Computed values

crystal & symmetry & method & remark & result \\
\hline
AgBGe & P63/mmc & DFT-PBEsol & - & density 7.188 g/cc; avg. NN distance rNN 2.319 Å; a 3.519 Å; unit-cell parameter c 8.240 Å; average Ge-site bond length (3 nearest neighbors) 2.032 Å \\
ZnLiSb & P4/nmm & rev-vdW-DF2 & doubtful & near-Fermi-level density of states (DOS, window half-width ≈ 0.2 eV) 0.082 states/eV per atom \\